First-principles data

Compound, Symmetry, Functional, Shear modulus G [GPa], Elastic modulus [GPa]
Sm4IrGa12, Im-3m, r2SCAN, 60, 147
PtTe5, P2/m, r2SCAN+rVV10, 25, 62
Ti4Nb2CdB10S2, P-6m2, r2SCAN, 87, 215
SeO2, Pmc21, r2SCAN, 14, 35
Hf4PbC3Bi, P2/m, r2SCAN, 34, 86
Eu2Pd6Si, R-3m, r2SCAN, 34, 92
CsBa2Ta3O10, P4/mmm, r2SCAN+rVV10, 58, 146
K12Hg2BiTe5, R-3m, r2SCAN+rVV10, 6, 16
AcAu2, P6/mmm, r2SCAN+rVV10, 20, 55
AlGeO2(AsO4), P1, r2SCAN, 28, 66
Na2Ni3O7, P-1, r2SCAN+U, 38, 101
FeCoAl2, I4/mmm, r2SCAN, 111, 270
PbCe2ThGe4O16, C222, r2SCAN, 56, 150
Ni4ZnAl2Ge, I4/mmm, r2SCAN, 61, 164
CsCo24Ge26, P-62m, r2SCAN, 58, 143
Hf6Sn2C, Fm-3m, PBEsol, 56, 147